Crystal & Theory & d(Ga-As) to the leaving ligand in the reactant [Å] & Σ(Wiberg-Mayer bond orders) to the leaving ligand & Relaxed force constant of the dissociating bond [N/m] & q_Bader(leaving ligand) in the reactant [e] & ΔE_elec for dissociation into unrelaxed fragments [kJ/mol] \\
\hline
gas-phase reaction GaH3(AsH3) → GaH3 + AsH3 & PBE0-D3(BJ) & 2.649 & 0.55 & 40 & 0.12 & 60 \\